HI* + F* → HF* + I* on Ru(0001) / RPBE//rev-vdW-DF2 (remark: a lower minimum lies just before the saddle; the top lies below the separated reactants or products) / activation barrier from the separately adsorbed reactants -0.08 eV
the reaction cyclo[CCHCHCHCHCH]* + O* → cyclo[CCCHCHCHCH]* + OH* on Mo(110) / RPBE//rev-vdW-DF2 / activation barrier from the separately adsorbed reactants 1.62 eV